Computed values

Crystal	Space group	Theory	Magnetic moment per atom [Bohr magnetons per atom]
Na2Rh3CuB4	C222	r2SCAN	0.00
ZrSnTe	P4/nmm	r2SCAN	0.00
Mo3P5	P-6m2	r2SCAN	0.00
CsLiPbTe2	I-4m2	r2SCAN	0.00
ReCo	Pmma	PBE	0.00
MnF2	Fm-3m	PBE	0.00
Li3MoCl6	Cm	r2SCAN	0.00
ZrNb4Be2Si	I4/mcm	r2SCAN	0.00
TaOCl2	C2/m	r2SCAN	0.00
Ba4PbBiO8	Cmmm	r2SCAN	0.00
Ca3Ge4B12	P2/m	PBE	0.00
SrNi2O5	P-1	r²SCAN+U	0.00